DFT results

## beta-silicon nitride, H_{i}-C_{Si}, overall spin moment 1 μB when the defect charge is -2, 0 μB when it is -3, metastable arrangement when it is -2
DD-r2SCAN results
remark: one charge is never the lowest (negative U)
charge-state transition level (2-/3-) referenced to the VBM: 4.56 eV
charge-state transition level (2-/3-) under the CBM: 2.39 eV

## amorphous Ga2O3, O atom (bonded to 3 Ga at 1.84 to 1.94 Å) (the lower in coupling of 2 such), sample 4, generated by quenching, no defect introduced
r2SCAN with semicore states results
remark: such values missed their lab check; a learned potential made the glass
¹⁷O C_Q: 5.70 MHz

## boron–thallium neutral-atom pair in isolation, lowest electronic state found, unrestricted calculation
scalar-relativistic r2SCAN results
total spin squared ⟨S²⟩ at an interatomic distance of 1.8 Å: 2.01
total spin squared ⟨S²⟩ at an interatomic distance of 2 Å: 2.02

## reaction Ru(tmm)(CO)3* → Ru(CH2C(CH)CH2)(CO)3* + H* on Ru/Si-terminated CsCl-type RuSi(110), tmm: trimethylenemethane
RPBE//rev-vdW-DF2 results
remark: the barrier may be too low, as DFT didn't follow the whole path
E_TS relative to the gas-phase reactant: 1.69 eV

## reaction Mo((CH3)3CN)2(N(CH3)2)2* → Mo(CH3C(CH2)(CH3)N)((CH3)3CN)(N(CH3)2)2* + H* on Mo(110)
r2SCAN+rVV10//rev-vdW-DF2 results
remark: this method puts whole depositions too far uphill
energy of reaction with all species adsorbed separately: -0.50 eV

## bismuth atom replacing indium in a free-standing InSe monolayer
DFT-HSE06 results
remark: a charge is only barely stable
favoured charge state q for E_F in the middle of the gap: 0.00 e
highest stable charge state: 2 e
most negative stable charge state: 0.00 e

## wurtzite gallium(III) nitride, Ni_{Ga} center, charge-neutral, N↑ − N↓ = 3
DFT-PBEsol results
on-site IFC of Ni (isotropic): 13.1 eV/Å²

## phosphorus–yttrium neutral-atom pair in isolation, lowest-energy electronic solution found, classical scattering integral over the repulsive part of the pair potential, energy as E_CM
scalar-relativistic PBE0 results
remark: not checked against measurements
MTCS at 100 eV: 3.96 Å²
MTCS at 300 eV: 2.34 Å²
MTCS at 1000 eV: 1.11 Å²
MTCS at 3000 eV: 0.528 Å²

## (Ca, Ti)-codoped w-GaN with Ca on 16.7% and Ti on 16.7% of cation sites, (0001) film, 0% biaxial strain, one Ga32Ca8Ti8N48 SQS
DFT (LDA) results
remark: not checked against measurements
a: 3.270 Å
lattice parameter c: 5.194 Å

## RhCp(CO)2 adsorbed on Rh(111) precovered with 5.1 H per nm², lateral cell area: 1.57 nm²
rev-vdW-DF2 results
remark: this method missed its lab check on clean surfaces; it may split as it lands
coverage-induced change in adsorption energy from the clean surface (positive if weaker): 0.05 eV

## amorphous InGaZnO4, In atom (bonded to 6 O; 3.91 Å from the defect) (the lower in coupling of 2 such) at an O vacancy holding one H (charge -1; as H on metal; the missing O was bonded to 2 In and 2 Zn; nearest metals In at 2.0 Å, Zn at 2.0 Å, In at 2.5 Å, Zn at 2.8 Å and Ga at 3.6 Å)
DFT-r2SCAN results
remark: such values missed their lab check, which had only other elements; a learned potential made the glass; it may ionize in a larger cell; metals trap two of the electrons, and in HSE06 such forms are almost never as stable as charge +1; the sign means little, as η is near 1
¹¹⁵In quadrupolar coupling constant C_Q: 106 MHz
quadrupolar asymmetry: 0.97

## Si(100)-(2×1), with one H on each dimer atom, reaction Si-H* + AsH3 → Si-AsH2* + H2, 1.18 nm² cell, gas at 10 Pa
transition-state theory on HSE06-D3(BJ)//r2SCAN+rVV10 results
remark: r2SCAN+rVV10 missed its lab check on sticking probabilities; with estimated vibrations
log10(k/s⁻¹) from the adsorbed state at 250 °C: -7.2

## subsurface interstitial H under the Si-terminated IrSi(011) surface, axes b < a < c, 1.3 H atoms/nm², most stable site 2.15 to 4.3 Å deep
RPBE on rescaled rev-vdW-DF2 geometries results
remark: the same calculation in rev-vdW-DF2 missed its lab check on pure metals
hydrogen absorption energy E_abs referenced to gas-phase 1/2 H2 (negative values are exothermic): 0.72 eV
energy with respect to surface-adsorbed H: 1.03 eV

## amorphous Ta2O5 with 4.7 OH per nm², HfCl4 adsorbed on a full inhibitor layer of acetic acid (bound by AcOH + OH* → C2H3O2* + H2O; 3.9 per nm²), 1.27 nm² cell
transition-state theory on HSE06-D3(BJ)//r2SCAN+rVV10 results
remark: not checked against measurements; one patch of a glass that a learned potential made; the slab has a lower form; with estimated vibrations
Arrhenius activation energy for molecular desorption (250 °C): 1.98 eV
base-10 logarithm of the rate constant for desorption of the intact molecule in s⁻¹ at 150 °C: -6.5
base-10 logarithm of the rate constant for desorption of the intact molecule in s⁻¹ at 250 °C: -2.0
base-10 logarithm of the rate constant for desorption of the intact molecule in s⁻¹ at 350 °C: 1.1

## quartz (silicon dioxide) [P3221], P_{Si}-F_{O}, charge -1, spin 1/2, about C1 symmetry, nucleus: Si with 4 O at 1.59 to 1.63 Å, 4.38 Å from the atom with the most spin
DFT-HSE06 results
remark: this charge is never the stable one; the isotropic part lacks core polarization
²⁹Si a_iso: -36.0 MHz
silicon-29 dipolar hyperfine coupling constant (A∥ − A_iso)/2: -1.56 MHz

## gaseous SiHFBrI⁻, doublet, anion of: bromofluoroiodosilane
ωB97X-D3(BJ) results
distance between Si and H: 1.494 Å
distance between Si and F: 1.630 Å
distance between Si and Br: 2.415 Å
distance between Si and I: 2.702 Å
θ_Br-Si-F: 97 °
θ_Br-Si-H: 97 °

## gas-phase dissociative electron attachment e⁻ + SiF3(OEt) → SiF3 + OEt⁻
PBE0-D3(BJ)//ωB97X-D3(BJ) results
remark: not checked against measurements
0 K thermochemical threshold energy: 3.62 eV

## monoclinic hafnium dioxide, V_{O}-Ti_{Hf}, charge -1, spin 1/2, on the O site with 3 Hf at a mean 2.08 Å, about C1 symmetry, nucleus: Hf with 7 O at 2.05 to 2.24 Å, 3.55 Å from the atom with the most spin
DD-PBE0 on HSE06 geometries results
∫(ρ↑ − ρ↓) dV over the atom's Voronoi cell: 0.002 electrons

## adsorbed SiClF3 on Si-terminated CoSi2(111)
rev-vdW-DF2 results
remark: this method missed its lab check
ΔE_ads (negative for stable adsorption): -0.26 eV
reaction energy of formation from gaseous HF, SiH4, HCl and H2: -4.90 eV

## wurtzite-type ZnO containing Hf at 4.17% of cation sites and charge-balancing cation vacancies at 4.17% of cation sites, cell and ions relaxed to zero stress, single Zn44Hf2O48 SQS cell
DFT (LDA) results
remark: not checked against measurements
a: 3.208 Å
lattice parameter c: 5.094 Å

## amorphous In-Ga-Zn oxide (In:Ga:Zn = 2:2:1), In atom (bonded to 6 O at 2.10 to 2.36 Å), defect-free, quenched sample 5
DFT-r2SCAN results
remark: such values missed their lab check, which had only other elements; a learned potential made the glass
¹¹⁵In quadrupolar coupling constant C_Q: 109 MHz
quadrupolar asymmetry: 0.45

## clean (0001) facet of Ru, reaction [C2H5S]* + Ru(EtCp)2 → EtCp* + [C2H5S]Ru(EtCp) (Ru(EtCp)2 = bis(ethylcyclopentadienyl)ruthenium) at a full inhibitor layer of ethanethiol (bound by EtSH → C2H5S* + ½ H2; 6.3 per nm²), less one molecule per cell,, slab cell with a surface area of 1.57 nm²
optB88-vdW//r2SCAN+rVV10 results
remark: not checked against measurements; from a constrained structure, not a true saddle
TS energy relative to separated reactants: 4.43 eV
activation barrier from the adsorbed state: 5.21 eV

## antipolar o-ZrO2 (Pbca) with 12.5% of cation sites occupied by Y and 12.5% by Nb, cell and ions relaxed to zero stress, single Zr24Y4Nb4O64 SQS cell
r2SCAN+rVV10 results
average effective coordination number of O: 3.3
mean bond length at O sites: 2.140 Å

## amorphous In-Ga-Zn oxide (In:Ga:Zn = 3:1:1), O atom (bonded to 1 In, 1 Ga and 2 Zn; to 1 In, 1 Ga and 1 Zn without the defect; 2.78 Å from the defect) at an O vacancy (charge +2; the missing O was bonded to 2 In and 2 Zn; nearest metals Zn at 2.2 Å, In at 2.4 Å, In at 2.5 Å, Zn at 2.7 Å and Ga at 3.4 Å)
DFT-r2SCAN results
remark: not checked against measurements; a learned potential made the glass; without the cell's charged background, about 0.2 eV higher per unit of positive charge; with the core hole its sign may differ
O 1s XPS binding energy shift (initial-state approximation) referenced to the mean of all O sites in the defect-free film: 0.27 eV
change in the atom's initial-state O 1s binding energy on introducing the defect: 0.46 eV

## hydroxylated bixbyite Y2O3(111), with 3.1 bridging OH per nm², Hf atom (in Cl3Hf; bonded to 3 Cl, and to 2 O of the surface) of the adsorbed product of the step O-H* + HfCl4 → O-HfCl3* + HCl, coverage 0.52 per nm²
PBEsol ΔSCF on r2SCAN+rVV10 geometries results
remark: not checked against measurements; the product may have lower forms; less sure for a transition metal in a compound
Hf 4f7/2 chemical shift referenced to the hafnium atom bonded to 4 Cl in the free HfCl4 molecule: -3.88 eV

## gas-phase dissociative electron attachment e⁻ + Si(vinyl)Cl2 → SiCl2 + C2H3⁻
CCSD(T)//ωB97X-D3(BJ) results
remark: not checked against measurements
0 K thermochemical threshold energy: 1.68 eV

## (212) twin boundary in rutile TiO2
DFT-HSE06 results
remark: not checked against measurements; may depend on the cell's size
excess energy of the grain boundary per unit area: 0.882 J m-2

## first transition state in the aqueous cleavage of the Si-O bond of Si(CH3)2F-OSiH3 (a cluster model of a low-k organosilicate) by water, 3 further explicit waters, in pure water, associative path; at this point: Si-O forms and 2 H transfers
ωB97M-V/SMD//B3LYP-D4 results
Si-O Wiberg bond order (bond to the leaving group): 0.63
IAO net charge q(Si) of the central atom: 1.69 e
leaving-oxygen IAO charge: -0.98 e
Wiberg bond order of the Si–O bond being formed: 0.50

## uncovered (111) face of copper, band of the up-and-down vibration of H bonded to three Cu (one mode per cell) at the reacting site after the step aniline → NHPh* + H* (aniline dissociates at a bond to H), A_cell = 0.9 nm²
DFT-PBEsol results
remark: such values missed their lab check in r2SCAN+rVV10; the product may have lower forms
ν̃_harm: 1089 cm-1

## the gas-phase reaction SiMe3(NEt2) + NH3 → SiMe3(NH2) + HNEt2
transition-state theory on r2SCAN-D4//PBE0-D3(BJ) results
remark: not checked against measurements; the barrier from the reactants' complex may be much higher
common logarithm of the pseudo-unimolecular rate constant in s⁻¹ at 200 °C with the co-reactant at 100 Pa: -12.9
common logarithm of the pseudo-unimolecular rate constant in s⁻¹ at 300 °C with the co-reactant at 100 Pa: -10.3
common logarithm of the pseudo-unimolecular rate constant in s⁻¹ at 400 °C with the co-reactant at 100 Pa: -8.5

## aqueous cleavage of the Sb-O bond of Sb(OH)2-OSb(OH)2 (a cluster model of the native oxide of a III-V compound of Sb) by HF, associative attack at 1 molar etchant, with 3 more water molecules included explicitly
r2SCAN-D4/SMD//B3LYP-D4 results
remark: this method missed its lab check
free energy of the pre-reaction complex with respect to the isolated reactants at 25 °C: 9.3 kJ mol⁻¹
relative free energy ΔG of the adduct IM1 at 25 °C (separated reactants taken as zero): 18.8 kJ mol⁻¹
G(TS2, 2 H transfers) − G(separated reactants) at 25 °C: 18.5 kJ mol⁻¹
free energy of intermediate 2 (an adduct) with respect to the isolated reactants at 25 °C: -2.6 kJ mol⁻¹
Gibbs energy ΔG of the post-reactive complex relative to the reactants at infinite separation (25 °C): -1.4 kJ mol⁻¹

## regular Si-O bond near the interface of SiO2 on Si0.75Ge0.25(001) strained to Si, 0.6 Å into the Si0.75Ge0.25 from interface 1, total charge 0, reaction: Si-O + H2 → Si-H + H-O
DFT-r2SCAN results
remark: one path at one site in one model; not checked against measurements
apparent reaction barrier measured from the isolated neutral site and gaseous H2: 2.57 eV
energy change from the isolated neutral site and gaseous H2 to the final state: 1.97 eV